Calculated properties

compound, case, functional, remark, net spin on the atom (in its Voronoi cell) [electrons]
4H-SiC, "Si_C-Mg_Si associate, 4H polytype, charge +1, spin 1/2, on the hexagonal site of Si and the quasi-cubic site of C, about Cs symmetry, nucleus: Si with 4 C at 1.88 to 1.89 Å, 5.0 Å from the atom with the most spin, mean of 2 alike", DD-PBE0 on HSE06 geometries, this charge is never the stable one, 0.014